Computed values

| Compound | Space group | Theory | Remark | Result |
|---|---|---|---|---|
| Y5Mg4Pd | P4/mmm | r2SCAN | - | maximum ρλ over the transport axes 21.6 ×10⁻¹⁶ Ω m²; spin polarization of the current -5 % |
| Cs2CeCl6 | Fm-3m | r2SCAN+rVV10 | - | DOS effective mass md* of the conduction band 40 m_e; Nc at 300 K 6.3e+21 cm⁻³; energy separation between the two lowest conduction bands 0.20 eV; hole mass 2.5 m_e; valence-band density-of-states effective mass 9.6 m_e; valence band effective density of states Nv at 300 K 7.5e+20 cm⁻³ |
| Cu3Ag2Au2 | C2/m | r2SCAN | - | maximum ρλ over the transport axes 10.3 ×10⁻¹⁶ Ω m² |
| Tb4CoCd | F-43m | r2SCAN | - | bulk elastic modulus 60 GPa |
| La5Pt | Cm | r2SCAN | elastically unstable | mass density 7.01 g/cm3 |
| RbY(SeO3)Cl2 | P-1 | r2SCAN | - | ⟨V_Bader⟩(Rb) 29.2 Å^3; ⟨V_Bader⟩(Y) 12.7 Å^3; ⟨V_Bader⟩(Se) 18.4 Å^3; ⟨V_Bader⟩(Cl) 37.2 Å^3; ⟨V_Bader⟩(O) 15.8 Å^3 |
| FeNb4Te4 | Pbam | r2SCAN+rVV10 | metallic, and in good metals electrons carry most of the heat | B/G 1.53; speed of longitudinal sound waves 2.88 km s⁻¹; S-wave velocity VS 1.70 km s⁻¹; average sound velocity 1.88 km s⁻¹; Debye characteristic temperature 189 K; κph,min 0.40 W m-1 K-1 |
| CrSeS | R3m | r2SCAN+rVV10 | - | unscreened intraband plasma energy 3.27 eV; lowest of the three principal unscreened plasma energies 1.80 eV; lowest plasmon excitation energy 6.91 eV; solar absorptivity of the opaque material 61 %; fraction of daylight transmitted by a 10-nm-thick film 47 %; width of the energy range where the principal components of Re ε differ in sign 0.00 eV |
| LuNiAl | P-62m | r2SCAN | - | atomic volume 17.0 Å³/atom |
| GeAsTe3 | P21/m | HSE06 | - | calculated band gap 0.00 eV |
| Mn2TaSe4 | P-1 | r2SCAN | - | shortest Mn–Se bond length 2.51 Å; shortest Ta–Se bond length 2.54 Å |
| Y6Mg5Sn | Cmmm | r2SCAN | - | ⟨V_Bader⟩(Y) 22.4 Å^3; ⟨V_Bader⟩(Mg) 29.2 Å^3; ⟨V_Bader⟩(Sn) 46.1 Å^3 |
| TlPuO3(SeO3) | P1 | r2SCAN | - | valence band effective density of states Nv at 300 K 1.3e+20 cm⁻³; energy separation to the next valence band of the same spin 0.30 eV; separation of the valence-band edges of the two spin channels 0.06 eV |
| iron(III) iodate | P63 | r2SCAN | - | absolute local spin moment on Fe including SOC 3.92 μB |
| Ca6Pd5Zn | Immm | r2SCAN | - | number of electrons in occupied 4d states per Pd atom 9.7; band center ε_4d − EF of occupied Pd states -2.78 eV; number of electrons in occupied 3d states per Zn atom 10; band center ε_3d − EF of occupied Zn states -7.52 eV |
| Sr2AuGa2 | C2/m | r2SCAN | metallic, and in good metals electrons carry most of the heat | B/G 2.28; speed of longitudinal sound waves 3.18 km s⁻¹; S-wave velocity VS 1.67 km s⁻¹; average sound velocity 1.87 km s⁻¹; Debye characteristic temperature 184 K; κph,min 0.40 W m-1 K-1 |